Within LDA (VWN), the (110) face of palladium (6.9 Å thick layer) (remark: doubtful: it includes the strain energy of another functional's geometry) is found to have a surface energy of 2.21 J/m². Measurements on Pd (fcc, Fm-3m) find a mean surface energy of 2.1 J/m².

Within GGA-PBEsol, the (010) face of HfTiSi₄ in Amm2 (5.4 Å thick layer) (remark: doubtful: it includes the strain energy of another functional's geometry) is found to have a surface energy of 2.34 J/m².

The (100) face of K₃Na₂Cl₅ in Immm (4.2 Å thick layer) was studied in GGA-PBEsol, where its surface energy equals 0.20 J/m².

Within DFT-LDA, the (010) face of MgCd₃O₄ in Cm (5.3 Å thick layer) (remark: doubtful: it includes the strain energy of another functional's geometry) is found to have a surface energy of 1.08 J/m².

Within RPBE, the (110) face of chalcopyrite BeSnAs₂ in I4̄2d (15.8 Å thick layer) (remark: doubtful: it includes the strain energy of another functional's geometry) is found to have a surface energy of 0.70 J/m².

The (001) face of marcasite iron ditelluride (9.6 Å thick layer) was studied in RPBE (remark: doubtful: it includes the strain energy of another functional's geometry), where its surface energy equals 0.81 J/m².

The (001) face of titanium mononitride (6.3 Å thick layer) was studied in SevenNet-0 (machine-learned potential), where its surface energy equals 1.42 J/m².

Within RPBE, the (010) surface of Mg3ZnO4 in C2/m (7.5 Å film) (remark: doubtful: it includes the strain energy of another functional's geometry) is found to have a surface energy of 1.74 J/m².

Within GGA-PBEsol, the (001) face of Nb₅Te₄ in I4/m (5.5 Å thick layer) is found to have a surface energy of 1.23 J/m².

The (010) surface of Hf4CN in Cmmm (11.4 Å film) was studied in PET-OMat-S (machine-learned potential), where its surface energy equals 1.76 J/m².

The (110) face of LiPd₂Sn in Fm3̄m (6.6 Å thick layer) was studied in DFT-LDA (remark: doubtful: it includes the strain energy of another functional's geometry), where its surface energy equals 1.15 J/m².

The (110) face of gallium(III) arsenide (14.3 Å thick layer) was studied in r²SCAN, where its surface energy equals 0.73 J/m². When it is measured, the surface energy is 0.86 J/m² (zinc-blende, (110) face).

Within PBE+D3(BJ), the (11-20) surface of Mg2SSe in P3m1 (4.1 Å film) (remark: doubtful: it includes the strain energy of another functional's geometry) is found to have a surface energy of 0.62 J/m².

The (101̄0) face of titanium(II) sulfide in P6₃/mmc (11.0 Å thick layer) was studied in GGA-PBE (remark: doubtful: it includes the strain energy of another functional's geometry), where its surface energy equals 1.06 J/m².

Within GGA-PBE, the (110) face of L10 iron palladium in P4/mmm (7.7 Å thick layer) is found to have a surface energy of 1.78 J/m².

The (100) face of Pb₄TeSSe₂ in I4/mmm (12.3 Å thick layer) was studied in r2SCAN+rVV10 (remark: doubtful: it includes the strain energy of another functional's geometry), where its surface energy equals 0.32 J/m².